Within DFT-LDA, cubic I₆NbTi (#225) (at 1 GPa) is found to have a net magnetic moment μ of 0.0 Bohr magnetons per atom.

rock-salt SbSn was studied in AM05, where its bulk modulus K equals 60 GPa.

NaLiNb2O6 (R3) (+3% uniaxial strain along [0001]) was studied in r2SCAN meta-GGA, where its calculated VBM–CBM gap equals 3.7 eV.

lonsdaleite (C) (+1% biaxial strain in the (0001) plane) was studied in MACE-MPA-0 (machine-learned potential), where its E_strained − E_unstrained equals 4.431 meV atom⁻¹ and its mean in-plane normal stress in the tension-positive convention equals 12.10 GPa.